Calculated properties

| Crystal | Case | Functional | Remark | Result |
|---|---|---|---|---|
| elementary step (CH3)3CNH2* → CH3C(CH2)(CH3)NH2* + H* on Rh(111) precovered with 1.9 cyclopentadienyl groups per nm² | 1.57 nm² surface supercell | harmonic transition-state theory on rev-vdW-DF2 | this method missed its lab check on clean surfaces' barriers; may be too fast, as any rise to the separated fragments isn't counted | log10 of the forward rate constant in s⁻¹ (200 °C) 5.3; log10 of the forward rate constant in s⁻¹ (300 °C) 6.5; log10 of the forward rate constant in s⁻¹ (400 °C) 7.4 |
| *MoO2Cl2 → *MoO2Cl + *Cl on CH3*-precovered Mo(321), 7.2 CH3* nm⁻² | 1.11 nm² surface supercell | harmonic transition-state theory on optB88-vdW//rev-vdW-DF2 | the same calculation in rev-vdW-DF2 missed its lab check on clean surfaces' barriers; the layer rearranges into a higher form than its reference, and a lower one may exist; the barrier may be too high, as the path starts above the reactants' lowest state; the search may have missed a lower arrangement of the layer; no saddle was found on the path; may be too fast, as any rise to the separated fragments isn't counted | log10 of the forward rate constant in s⁻¹ (200 °C) 7.7; log10 of the forward rate constant in s⁻¹ (300 °C) 8.8; log10 of the forward rate constant in s⁻¹ (400 °C) 9.6 |
| reaction Ru(CH3)Cp(CO)2* → Ru(CH3)(CO)2* + (Cp)* on Ru(0001) precovered with 6.3 CH3 per nm² | 1.59 nm² surface supercell | harmonic transition-state theory on rev-vdW-DF2 | this method missed its lab check on clean surfaces' barriers; the layer rearranges into a higher form than its reference, and a lower one may exist; the search may have missed a lower arrangement of the layer; a lower path may have been missed; only an estimate, as no saddle converged; may be too fast, as any rise to the separated fragments isn't counted | log10 of the forward rate constant in s⁻¹ (200 °C) -6.0; log10 of the forward rate constant in s⁻¹ (300 °C) -2.5; log10 of the forward rate constant in s⁻¹ (400 °C) 0.0; log10 of the reaction probability per collision from the gas (300 °C, if the layer doesn't block it) -12.0 |
| elementary step cyclo[C(CHO)CHCHCHCH]* → cyclo[C(CO)CHCHCHCH]* + H* on the Ir(100) surface | - | harmonic transition-state theory on r²SCAN+rVV10//rev-vdW-DF2 | the same calculation in rev-vdW-DF2 missed its lab check on barriers | log10 of the forward rate constant in s⁻¹ (200 °C) 7.4; log10 of the forward rate constant in s⁻¹ (300 °C) 8.4; log10 of the forward rate constant in s⁻¹ (400 °C) 9.1; log10 of the backward rate constant in s⁻¹ (300 °C, per site at unit coverages) 5.1 |
| cleavage of hydrogen from surface-bound COH, with CO and H both staying adsorbed, on NiAl(100) terminated by aluminum | - | harmonic transition-state theory on optB88-vdW//rev-vdW-DF2 | the same calculation in rev-vdW-DF2 missed its lab check on barriers; only an estimate, as no saddle converged | log10 of the forward rate constant in s⁻¹ (200 °C) 5.8; log10 of the forward rate constant in s⁻¹ (300 °C) 6.8; log10 of the forward rate constant in s⁻¹ (400 °C) 7.6; log10 of the backward rate constant in s⁻¹ (300 °C, per site at unit coverages) -5.3 |
| the reaction HF* + O* → OH* + F* on Al/Cu-terminated η2-CuAl(001) (axes b < c < a) | - | harmonic transition-state theory on RPBE//rev-vdW-DF2 | - | log10 of the forward rate constant in s⁻¹ (200 °C, per site at unit coverages) 11.7; log10 of the forward rate constant in s⁻¹ (300 °C, per site at unit coverages) 12.0; log10 of the forward rate constant in s⁻¹ (400 °C, per site at unit coverages) 12.1; log10 of the backward rate constant in s⁻¹ (300 °C, per site at unit coverages) -2.4 |
| the reaction Al(iPr-amd)(CH3)2* → Al(iPr-amd)(CH3)* + CH3* on Al-terminated Ni2Al3(10-11) | iPr-amd: N,N'-diisopropylacetamidinate | harmonic transition-state theory on optB88-vdW//rev-vdW-DF2 | the same calculation in rev-vdW-DF2 missed its lab check on barriers; the barrier may be too low, as DFT didn't follow the whole path; the barrier may be far too high, as the path may not begin at the reactant's lowest pose | log10 of the forward rate constant in s⁻¹ (200 °C) 5.7; log10 of the forward rate constant in s⁻¹ (300 °C) 7.2; log10 of the forward rate constant in s⁻¹ (400 °C) 8.2; log10 of the backward rate constant in s⁻¹ (300 °C, per site at unit coverages) -1.2; log10 of the reaction probability per collision from the gas (300 °C) 0.0 |
| CHCO* fragmentation step giving CH* + CO* on a RuAl(110) slab with an Al/Ru mixed termination | - | harmonic transition-state theory on rev-vdW-DF2 | this method missed its lab check on barriers | log10 of the forward rate constant in s⁻¹ (200 °C) 9.6; log10 of the forward rate constant in s⁻¹ (300 °C) 10.3; log10 of the forward rate constant in s⁻¹ (400 °C) 10.8; log10 of the backward rate constant in s⁻¹ (300 °C, per site at unit coverages) -2.1 |